Calculated properties

At the hybrid DFT (HSE06) level, W5MoN6 (P3m1) ((0001) plane strained biaxially by +1%) shows a computed bandgap of 0.00 eV. According to v2-sregTM, Zr2PdSi2 (Immm) (at 1.5 GPa) has a computed bandgap of 0.00 eV. At the DFT (r2SCAN) level, TiMoCo6 (Fm-3m) shows a computed bandgap of 0.00 eV. At the hybrid DFT (HSE06) level, TaPd8 (I4/mmm) shows a computed bandgap of 0.00 eV. According to DD-r2SCANH, InAlS2Se (Cmc2_1) (ε_biax = +3% in the (010) plane, all other strains zero) has a computed bandgap of 2.73 eV. According to r2SCAN+D3(BJ), CuCdGe2As4 (I-4) (+2.4% biaxial strain in the (001) plane) has a computed bandgap of 0.00 eV. According to DFT (r2SCAN), Ru2CoPt4Al (P4/mmm) (on the lattice of Ru2CoPt4Cu) has a computed bandgap of 0.00 eV. At the DFT (r2SCAN) level, brookite TiO2 (Pbca) shows a computed bandgap of 2.68 eV. Measurements on TiO2 (Pbca) find a band gap of 3.2 eV (brookite, approximate).